Simulation summary

Q: What does r²SCAN give for the (20-1) Pt2Ga2O7 surface (#12)?
A: The E_vac − E_VBM is 5.2 eV.

Q: What does r²SCAN give for the (41-1) ZnHf2Zr3Ta2O16 surface (#2)?
A: The E_vac − E_VBM is 7.2 eV.

Task: estimate the r²SCAN result for the (10-1) Ca2ScTaO6 surface (#11).
Answer: E_vac − E_VBM 5.2 eV

Q: What does r2SCAN+rVV10 give for the (01-12) TiSnCl6 surface (#148)?
A: The E_vac − E_VBM is 6.9 eV.

Task: estimate the r²SCAN result for the (11-1) CsRbSiO3 surface (#12).
Answer: E_vac − E_VBM 3.8 eV

Q: What does r2SCAN+rVV10 give for the (01-12) NaCuF2 surface (#166)?
A: The E_vac − E_VBM is 4.7 eV.

Task: estimate the r²SCAN result for the (010) surface of Ca3As2O6 (P-1).
Answer: E_vac − E_VBM 5.6 eV

Task: estimate the r²SCAN result for the (112) LiGaGeO4 surface (#91).
Answer: E_vac − E_VBM 7.0 eV

Q: What does r²SCAN give for the (10-10) Pb6SiO8 surface (#186)?
A: The E_vac − E_VBM is 5.1 eV.

Task: estimate the r²SCAN result for the (130) Mg3V2O8 surface (#64).
Answer: E_vac − E_VBM 7.7 eV

Task: estimate the r2SCAN+rVV10 result for the (001) Cu2Se surface (#2).
Answer: E_vac − E_VBM 4.5 eV

Task: estimate the r²SCAN result for the (100) Cu2SiTe3 surface (#36).
Answer: E_vac − E_VBM 4.6 eV

Q: What does r2SCAN+rVV10 give for the (0001) Au3AsS3 surface (#164)?
A: The E_vac − E_VBM is 6.1 eV.

Q: What does r²SCAN give for the (0001) BaLaY3Si3O13 surface (#147)?
A: The E_vac − E_VBM is 5.2 eV.

Q: What does r²SCAN give for the (0001) surface of NaTaS2 (P63/mmc)?
A: The E_vac − E_VBM is 2.0 eV.

Task: estimate the r²SCAN result for the (110) antiperovskite Ca3SnO surface (#221).
Answer: E_vac − E_VBM 1.9 eV

Task: estimate the r²SCAN result for the (110) Ca3Ga2Si3O12 garnet surface.
Answer: E_vac − E_VBM 6.0 eV

Q: What does r²SCAN give for the (011) V3O7F surface (#59)?
A: The E_vac − E_VBM is 8.7 eV.

Task: estimate the r2SCAN+rVV10 result for the (20-1) m-GaTe surface.
Answer: E_vac − E_VBM 5.2 eV
Measurements on GaTe (C2/m) find an ionisation energy of 4.95 eV.

Task: estimate the r²SCAN result for the (112) NbNOF6 surface (#2).
Answer: E_vac − E_VBM 10.0 eV

Task: estimate the r²SCAN result for the (100) Bi4GeO7Te surface (#26).
Answer: E_vac − E_VBM 5.3 eV

Q: What does r²SCAN give for the (110) RbHg2GaO4 surface (#86)?
A: The E_vac − E_VBM is 5.9 eV.

Task: estimate the r²SCAN result for the (010) Cs2AlTi2BO8 surface (#33).
Answer: E_vac − E_VBM 6.4 eV

Task: estimate the r²SCAN result for the (0001) surface of CaAgI3 (R-3).
Answer: E_vac − E_VBM 6.6 eV

Q: What does r²SCAN give for the (111) HfO2 surface (#60)?
A: The E_vac − E_VBM is 7.0 eV.

Q: What does r²SCAN give for the (100) Li2LaGaS4 surface (#121)?
A: The E_vac − E_VBM is 6.9 eV.

Task: estimate the r2SCAN+rVV10 result for the (10-1) NaTlGa2Te3 surface (#12).
Answer: E_vac − E_VBM 4.7 eV

Task: estimate the r²SCAN result for the (100) NbSiO3N surface (#46).
Answer: E_vac − E_VBM 7.2 eV

Q: What does r2SCAN+D4 give for the (010) SbP surface (#36)?
A: The E_vac − E_VBM is 4.4 eV.

Q: What does r2SCAN+rVV10 give for the (001) surface of RhPS (Pbca)?
A: The E_vac − E_VBM is 5.7 eV.

Task: estimate the r²SCAN result for the (001) K4Mg2ZrTiSi4 surface (#111).
Answer: E_vac − E_VBM 1.6 eV

Task: estimate the r2SCAN+rVV10 result for the (112) LuS2 surface (#14).
Answer: E_vac − E_VBM 4.9 eV